Simulation summary

one Ir atom on free-standing pristine monolayer WSe2 in the 1H phase, under 2% biaxial tension / HSE06+rVV10 on r2SCAN+rVV10 geometries (remark: not checked against measurements; may not be converged) / penetration barrier through the sheet from the most stable site 1.57 eV
one Ta adatom on free-standing monolayer 1H-MoS2 carrying a columnar O double substitution of S / HSE06+rVV10 on r2SCAN+rVV10 geometries (remark: not checked against measurements; a lower state that displaces an atom of the sheet isn't counted) / penetration barrier through the sheet from the most stable site 2.73 eV
h-BN monolayer, free-standing, with a 21.8° tilt grain boundary of 5- and 7-membered rings with like-atom N-N bonds, and one Mo atom / HSE06+rVV10 on r2SCAN+rVV10 geometries (remark: not checked against measurements; the highest hop lies on one face, not in the crossing) / penetration barrier through the sheet from the most stable site 2.41 eV
single Ti atom on free-standing ML 1T-TiS2 with a top-bottom S vacancy pair at the shortest possible separation / HSE06+rVV10 on r2SCAN+rVV10 geometries (remark: not checked against measurements; the empty opening is metastable) / penetration barrier through the sheet from the most stable site 0.99 eV
one Ru atom on a substrate-free 1T-TiS2 single layer with an isolated S vacancy in the upper atomic plane of S / rev-vdW-DF2 on r2SCAN+rVV10 geometries (remark: not checked against measurements; a lower state that displaces an atom of the sheet isn't counted) / penetration barrier through the sheet from the most stable site 1.44 eV
one Co atom on free-standing pristine monolayer WSe2 in the 1H phase, under 2% biaxial tension / RPBE on r2SCAN+rVV10 geometries (remark: not checked against measurements) / penetration barrier through the sheet from the most stable site 0.73 eV
one Mo atom on free-standing pristine monolayer 1H-MoS2, at 4% biaxial tension / rev-vdW-DF2 on r2SCAN+rVV10 geometries (remark: not checked against measurements; may not be converged; assumes that the spin changes freely) / penetration barrier through the sheet from the most stable site 1.63 eV
one iridium atom on an unsupported, defect-free monolayer of 1H-NbS2 / r2SCAN+rVV10 on rev-vdW-DF2 geometries (remark: not checked against measurements; noisy, as this method makes the sheet falsely magnetic) / penetration barrier through the sheet from the most stable site 3.25 eV
one Rh atom on a substrate-free 1T-SnS2 single layer with an isolated S vacancy in the upper atomic plane of S / r2SCAN+rVV10 (remark: not checked against measurements) / penetration barrier through the sheet from the most stable site 2.26 eV
h-BN monolayer, free-standing, with a 21.8° tilt grain boundary of 5- and 7-membered rings with like-atom B-B bonds, and one Hf atom / r2SCAN+rVV10 (remark: not checked against measurements; an electronic state is unsure) / penetration barrier through the sheet from the most stable site 2.69 eV
one hafnium atom on an unsupported, defect-free monolayer of GaS / rev-vdW-DF2 on r2SCAN+rVV10 geometries (remark: not checked against measurements; the highest hop lies on one face, not in the crossing; a lower state that displaces an atom of the sheet isn't counted) / penetration barrier through the sheet from the most stable site 1.91 eV
one Zr atom on free-standing graphene bearing a double vacancy with 4 rim substitutions alternating between N and O / RPBE on r2SCAN+rVV10 geometries (remark: not checked against measurements; assumes that the spin changes freely; leaving the opening costs more) / penetration barrier through the sheet from the most stable site 3.18 eV
one Zn atom on a free-standing 1H-TaS2 sheet with an isolated Ta vacancy / rev-vdW-DF2 (remark: not checked against measurements; leaving the opening costs more) / penetration barrier through the sheet from the most stable site 0.87 eV
one Rh atom on a free-standing 1H-TaS2 sheet with an isolated Ta vacancy / rev-vdW-DF2 (remark: not checked against measurements; leaving the opening costs more) / penetration barrier through the sheet from the most stable site 4.00 eV
one Re atom on free-standing pristine monolayer 1H-WSe2 / rev-vdW-DF2 on r2SCAN+rVV10 geometries (remark: not checked against measurements; a lower state that displaces an atom of the sheet isn't counted) / penetration barrier through the sheet from the most stable site 1.15 eV
Cu (single atom) / free-standing pristine hexagonal SiO2 bilayer / HSE06+rVV10 on r2SCAN+rVV10 geometries (remark: not checked against measurements) / penetration barrier through the sheet from the most stable site 0.38 eV